DFT results

Within HSE06, α-Cr2Ti (under 16 GPa pressure) is found to have a density of electronic states g(E) within roughly 0.2 eV on either side of the Fermi level of 0.324 states/eV per atom.
Within PBEsol+SOC, FeGaU in P-62m is found to have a density of electronic states g(E) within roughly 0.2 eV on either side of the Fermi level of 1.704 states/eV per atom, a maximum local spin moment of 0.540 μ_B and a largest absolute orbital contribution to an atom's magnetic moment of 0.476 μ_B.
Within SOGGA11, NiRhTa4 in I422 is found to have a density of electronic states g(E) within roughly 0.2 eV on either side of the Fermi level of 0.875 states/eV per atom.
Ca2NdO6Ru in Fm-3m (lattice parameters set to Ba2NdRuO6 values) was studied in r2SCAN (remark: doubtful: the run may have ended in a false, metastable or unconverged electronic or spin state), where its density of electronic states g(E) within roughly 0.2 eV on either side of the Fermi level equals 0.790 states/eV per atom, its spin polarization ratio near the Fermi energy equals 5.07 % and its maximum local spin moment equals 2.506 μ_B.
SeTe5Ti2Zr in P3m1 was studied in rev-vdW-DF2, where its density of electronic states g(E) within roughly 0.2 eV on either side of the Fermi level equals 0.465 states/eV per atom.
In experiments on Fe3Sn2 (rhombohedral, R-3m) at ambient pressure, the ordered moment is 2.02 μB (for Fe, 4.2 K). Fe3Sn2 in R-3m (under 4.5 GPa pressure) was studied in mBEEF, where its density of electronic states g(E) within roughly 0.2 eV on either side of the Fermi level equals 0.418 states/eV per atom, its spin polarization ratio near the Fermi energy equals -0.44 % and its maximum local spin moment equals 2.332 μ_B.
Within vdW-DF-cx, CuInO6Sn2 in R3 (remark: doubtful: the average over energy may be far from the value at the Fermi level itself, and can even change the other way) is found to have a density of electronic states g(E) within roughly 0.2 eV on either side of the Fermi level of 0.729 states/eV per atom.
Within HSE06, IrPtRh6 in P4/mmm is found to have a density of electronic states g(E) within roughly 0.2 eV on either side of the Fermi level of 0.764 states/eV per atom.
Within PBEsol+D3(BJ), AgF5Rb2 in P4/mmm is found to have a density of electronic states g(E) within roughly 0.2 eV on either side of the Fermi level of 0.641 states/eV per atom.
Within r2SCAN+rVV10, Hf2S5SeV in Cm (under 2 GPa pressure) is found to have a density of electronic states g(E) within roughly 0.2 eV on either side of the Fermi level of 0.236 states/eV per atom, a spin polarization ratio near the Fermi energy of 88.99 % and a maximum local spin moment of 1.206 μ_B.
Within LDA+SOC, Fe2In in P-3m1 (lattice parameters set to Fe2Al values) is found to have a density of electronic states g(E) within roughly 0.2 eV on either side of the Fermi level of 0.669 states/eV per atom, a maximum local spin moment of 2.093 μ_B and a largest absolute orbital contribution to an atom's magnetic moment of 0.047 μ_B.
Cd4PbTe5 in R-3m was studied in HSE06 (remark: doubtful), where its density of electronic states g(E) within roughly 0.2 eV on either side of the Fermi level equals 0.159 states/eV per atom.
Ti4MoPt3 in P4/mmm (on the lattice of Ti4MoCo3) was studied in LDA, where its density of electronic states g(E) within roughly 0.2 eV on either side of the Fermi level equals 1.071 states/eV per atom.
GeNSc2 in P63/mmc was studied in LDA, where its density of electronic states g(E) within roughly 0.2 eV on either side of the Fermi level equals 0.301 states/eV per atom.
TiNbMo2O6 in R3 (at 5 GPa) was studied in r2SCAN, where its density of electronic states g(E) within roughly 0.2 eV on either side of the Fermi level equals 0.242 states/eV per atom, its spin polarization ratio near the Fermi energy equals -81.58 % and its maximum local spin moment equals 1.779 μ_B.
HfInS2 in R-3m was studied in r2SCAN, where its density of electronic states g(E) within roughly 0.2 eV on either side of the Fermi level equals 0.389 states/eV per atom and its avg. Fermi velocity vF equals 6.279 10⁵ m/s.